Within HSE06 hybrid DFT, Al17Na15Se32 (No. 1) is found to have a calculated band gap with spin-orbit coupling of 2.28 eV. ReNb3La12O28 (No. 6) was studied in HSE06 hybrid DFT, where its calculated band gap with spin-orbit coupling equals 1.80 eV, its density equals 6.47 g/cm³ and its energy above competing phases equals 4 meV/atom. Within HSE06 hybrid DFT, Mg24HgZn7O32 (P4/mmm) is found to have a calculated band gap with spin-orbit coupling of 2.56 eV. K8Sr8PbSn7HCl38F (P1) was studied in HSE06 hybrid DFT, where its calculated band gap with spin-orbit coupling equals 3.55 eV. Within r2SCANh, Ti8Si16O47Se (No. 1) is found to have a calculated band gap with spin-orbit coupling of 2.86 eV, a density of 3.26 g/cm³ and an energy above competing phases of 54 meV/atom. Within HSE06+D3, Re8AgTe8Se8Cl31 (No. 1) is found to have a calculated band gap with spin-orbit coupling of 2.06 eV, a density of 4.94 g/cm³ and an energy above competing phases of 15 meV/atom. Within r2SCANh, SnAl7Zn7CuP8S8 (No. 160) is found to have a calculated band gap with spin-orbit coupling of 1.81 eV, a density of 3.43 g/cm³ and an energy above competing phases of 22 meV/atom. Within HSE06 hybrid DFT, Cu12Sb3AsS16 (Amm2) is found to have a calculated band gap with spin-orbit coupling of 0.47 eV. CuZnAl2GeSi2BN8 (Pc) was studied in HSE06 hybrid DFT, where its calculated band gap with spin-orbit coupling equals 3.75 eV and its energy above competing phases equals 99 meV/atom. Ba8Bi8HCl39 (P2) was studied in HSEsol, where its calculated band gap with spin-orbit coupling equals 2.11 eV, its density equals 3.44 g/cm³ and its energy above competing phases equals 93 meV/atom. Within HSEsol, PdMg7Ag16Si8Se32 (No. 1) is found to have a calculated band gap with spin-orbit coupling of 0.69 eV, a density of 5.08 g/cm³ and an energy above competing phases of 49 meV/atom. Within r2SCANh, Ge7OsSi8S32 (P-4) is found to have a calculated band gap with spin-orbit coupling of 1.59 eV, a density of 2.90 g/cm³ and an energy above competing phases of 69 meV/atom.